DFT results

* Sc₄PdPt₂Ga (R3̄m, No. 166): optB88-vdW average DOS within approximately ±0.2 eV of the Fermi level 0.612 states/eV per atom
* TiCo₈ (I4/mmm, No. 139), -1.6% uniaxial strain along [001]: PBEsol+DMFT largest long-lived d-shell local moment in the paramagnetic state 0.544 μB, instantaneous d-shell moment (maximum over sites) 1.610 μB, quasiparticle mass renormalisation 1.863
* Pt₇Al₃ (C2/m, No. 12): LDA average DOS within approximately ±0.2 eV of the Fermi level 0.447 states/eV per atom
* TiAu₆Pb (C2/m, No. 12): r²SCAN (remark: doubtful) crystallographic density D_x 15.51 g/cm³, cell length a 8.998 Å
* HfTiSe4 (C2/m): r2SCAN+D3(BJ) cell volume per atom 23.5 Å³/atom
* Zr₇Mo (P4/mmm, No. 123): AM05 average DOS within approximately ±0.2 eV of the Fermi level 1.536 states/eV per atom
* Co₄P₆N₁₂O (I4̄3m, No. 217): BEEF-vdW (remark: not the ground state) directionally averaged hole effective mass (harmonic mean) 4.101 mₑ, max. atomic spin moment m_s 2.517 μB
* SnPt₂S₃Se₃ (P3m1, No. 156): rVV10 (remark: doubtful: the gap is so narrow that the bands may be inverted) directionally averaged hole effective mass (harmonic mean) 0.689 mₑ
* InGa4P2N2Sb (Cm), at 7.5 GPa: rSCAN average DOS within approximately ±0.2 eV of the Fermi level 0.101 states/eV per atom
* WAu₃ (Pmmn, No. 59), +1.5% uniaxial strain along [010]: AM05 average DOS within approximately ±0.2 eV of the Fermi level 1.075 states/eV per atom, elastic strain energy 1.495 meV atom⁻¹, applied uniaxial stress (σ > 0 for tension) 1.941 GPa
* AgCuCdSiTe4 (I-4), +1.6% biaxial strain in the (001) plane: HSEsol theoretical band gap 0.98 eV
* WFeNi6 (P4/mmm): MVS total magnetic moment per atom 0.72 μB per atom
* Co₄Ga₃Ge (R3̄m, No. 166): r²SCAN polycrystalline transverse sound velocity 2.964 km/s, elastic Debye temperature θ_D 435.3 K
* NiAgSn₆ (R3̄, No. 148): PBEsol cell volume per atom 23.6 Å³/atom
* WV₃P₄ (Pm, No. 6): r²SCAN average distance from the W site to its 6 nearest neighbors 2.479 Å
* C₂H₄O₂SSe (Pc, No. 7), -3% uniaxial strain along [010], other dimensions held: DD-PBE0 theoretical min. direct gap 6.175 eV
* HfMoSn₂S₈ (C2/m, No. 12): r2SCAN-L average DOS within approximately ±0.4 eV of the Fermi level 0.455 states/eV per atom
* NbGe7C8 (P3m1): PBEsol R(589 nm) 30.25 %, RI at 589 nm 3.415, imaginary refractive index (589 nm) 0.307, RI at 193 nm 2.989, imaginary refractive index (193 nm) 2.833
* Na₂InFeO₄ (P2/m, No. 10): PBEsol max. atomic spin moment m_s 3.891 μB
* C₂H₁₂Tl₂N₂ (P2₁/c, No. 14): HSE06+BSE exciton binding energy (lowest direct state) 0.802 eV, energy of the first bright exciton 3.883 eV, refractive index at λ = 589 nm from the Bethe–Salpeter equation 1.985
* Mg₂ZnSnSe₄ (Pmm2, No. 25): WC average DOS within approximately ±0.2 eV of the Fermi level 0.114 states/eV per atom
* In₂SnBr₂I₄ (C2/m, No. 12): HSE06 enthalpy of formation -0.61 eV/atom
* Au₂HgSiS₃Se (Cm, No. 8): evGW0@r2SCAN theoretical band gap 1.39 eV
* RuNiAg₂Al₆ (Amm2, No. 38): BEEF-vdW (remark: doubtful: it includes the strain energy of another functional's geometry) enthalpy of formation -0.21 eV/atom